crystal  system  method  remark  result
Sn-alloyed anatase TiO₂ with 1 Sn on the Ti sublattice per 8 formula units  (001) film at 0% biaxial strain, space group P-42m, the ideal anatase cell's axes a ≤ b, single domain at 0 K and fixed strain  r²SCAN+rVV10 with PBEsol's Born charges and ε∞  this method missed its lab check  effective dielectric constant perpendicular to the film plane over a ±1 MV/cm field range 23.8; induced out-of-plane polarisation at a field of 1 MV/cm 2.02 μC cm⁻²; electrostatic energy density stored at 1 MV/cm along the film normal 1.01 J/cm³
Ruddlesden–Popper (RP) compound Sr₅Ti₄O₁₃  stress-free, space group Ccce, the ideal Ruddlesden-Popper cell's axes a ≤ b, single domain at 0 K and fixed strain  r²SCAN+rVV10 with PBEsol's Born charges and ε∞  this method missed its lab check; functionals disagree on whether it's polar; the soft mode is very sensitive to the pseudopotentials  b-axis relative permittivity between −1 and +1 MV/cm 167; change in polarization along b on applying 1 MV/cm 14.71 μC cm⁻²; charged energy density for a b-axis field of 1 MV/cm 5.14 J/cm³
superlattice of alternating (001) layers of anatase TiO₂ and GeO₂  2 and 2 cation planes in turn, stress-free, space group P21/m, the ideal anatase cell's axes a ≤ b, single domain at 0 K and fixed strain  r²SCAN+rVV10 with PBEsol's Born charges and ε∞  this method missed its lab check  dielectric constant perpendicular to the layers from a finite difference between ±1 MV/cm 12.8; out-of-plane polarisation induced by a field of 1 MV/cm 1.05 μC cm⁻²; energy storage density (ESD) for a cross-plane field of 1 MV/cm 0.53 J/cm³
rutile-type TiO₂ with 2 substitutional Al on the Ti sublattice and 1 vacancy on the O sublattice per 8-formula-unit cell  lowest arrangement found, (101) film at -1% biaxial strain, space group P1, the ideal rutile cell's axes, single domain at 0 K and fixed strain  DFT (LDA)  the same calculation in r2SCAN+rVV10 missed its lab check; undoped rutile TiO2 comes out much too soft  effective dielectric constant perpendicular to the film plane over a ±1 MV/cm field range 57.3; induced polarization along the film normal at E = 1 MV/cm (stiffer bias polarity) 4.90 μC cm⁻²; energy-storage density W at 1 MV/cm normal to the film in the stiffer sense 2.42 J/cm³